According to DFT-HSE06, La<sub>6</sub>IO<sub>12</sub> [R-3, #148] has a largest absolute integrated magnetization in any O atomic sphere of 0.12 μB.
At the DFT-HSE06 level, Sr2YbReO6 [Fm-3m] shows a largest absolute integrated magnetization in any Yb atomic sphere of 0.97 μB and a largest absolute integrated magnetization in any Re atomic sphere of 0.90 μB.
According to DFT-HSE06, CoPa<sub>4</sub>O<sub>10</sub> [I4/m, #87] has a largest absolute integrated magnetization in any Co atomic sphere of 2.77 μB and a largest absolute integrated magnetization in any Pa atomic sphere of 0.64 μB.
At the DFT-HSE06 level, CoP<sub>2</sub>O<sub>7</sub> [P2<sub>1</sub>, #4] shows a largest absolute integrated magnetization in any Co atomic sphere of 0.95 μB.
According to DFT-HSE06, Mg<sub>3</sub>FeO<sub>6</sub> [R-3, #148] has a largest absolute integrated magnetization in any Fe atomic sphere of 2.72 μB and a largest absolute integrated magnetization in any O atomic sphere of 0.41 μB.
According to DFT-HSE06, Cs<sub>2</sub>SrNpO<sub>6</sub> [Fm-3m, #225] has a largest absolute integrated magnetization in any O atomic sphere of 0.17 μB.
According to DFT-HSE06, Sr<sub>2</sub>Ti<sub>2</sub>O<sub>5</sub> [Cmmm, #65] has a largest absolute integrated magnetization in any Ti atomic sphere of 0.63 μB.
According to DFT-HSE06, KMgFe2Cl8 [C2/m] has a largest absolute integrated magnetization in any Fe atomic sphere of 4.07 μB and a largest absolute integrated magnetization in any Cl atomic sphere of 0.20 μB.
At the DFT-HSE06 level, Ba<sub>3</sub>MgPt<sub>2</sub>O<sub>9</sub> [P-3m1, #164] shows a largest absolute integrated magnetization in any Pt atomic sphere of 0.39 μB and a largest absolute integrated magnetization in any O atomic sphere of 0.16 μB.
At the DFT-HSE06 level, K<sub>3</sub>Ce<sub>3</sub>MgS<sub>8</sub> [R-3m, #166] shows a largest absolute integrated magnetization in any Ce atomic sphere of 0.98 μB.
At the DFT-HSE06 level, Y<sub>6</sub>IO<sub>12</sub> [R-3, #148] shows a largest absolute integrated magnetization in any O atomic sphere of 0.12 μB and a largest absolute integrated magnetization in any I atomic sphere of 0.10 μB.
According to DFT-HSE06, Ni(CO<sub>3</sub>)(O<sub>2</sub>) [P1, #1] has a largest absolute integrated magnetization in any Ni atomic sphere of 1.66 μB and a largest absolute integrated magnetization in any O atomic sphere of 0.61 μB.
According to DFT-HSE06, PbBi<sub>6</sub>O<sub>12</sub> [R-3, #148] has a largest absolute integrated magnetization in any O atomic sphere of 0.19 μB.
According to DFT-HSE06, Yb<sub>2</sub>CuWO<sub>6</sub> [C2/m, #12] has a largest absolute integrated magnetization in any Yb atomic sphere of 0.54 μB.
At the DFT-HSE06 level, BiRhSbO<sub>6</sub> [P-31c, #163] shows a largest absolute integrated magnetization in any Rh atomic sphere of 0.61 μB.
At the DFT-HSE06 level, Ca<sub>5</sub>V<sub>3</sub>O<sub>12</sub>(O<sub>2</sub>) [P6<sub>3</sub>/m, #176] shows a largest absolute integrated magnetization in any O atomic sphere of 0.35 μB.